C4H12I4N2 (#2), at 3 GPa | evGW@r²SCAN | calculated bandgap energy 4.0 eV
C3Si (Pmma) | r2SCAN | formation energy from the elements 0.4 eV per atom
NaSbTe2 (R3m) | PBEsol | K_0 31 GPa
MnCuCo4Sn2 (#123), -0.75% biaxial strain in the (001) plane | PBEsol | net spin moment 0.7 μB per atom
B6AlSb6As (#160), at 2 GPa | r2SCAN | volume per atom 18 A^3/atom
Rh2CoGe (#139) | SevenNet-l3i5 (machine-learned potential) | second-order elastic constant C44 101.0 GPa | Poisson's ratio (Hill) 0.388 | polycrystalline longitudinal elastic wave velocity v_l 5.294 km s⁻¹ | v_t (polycrystal) 2.263 km s⁻¹ | elastic-constant Debye temperature T_D 319.5 K
Sb3Te4 (#166) | r²SCAN+D3(BJ) | volume per atom 32 A^3/atom
PdSnS2Te (#12) | r²SCAN+rVV10 | volume per atom 26 A^3/atom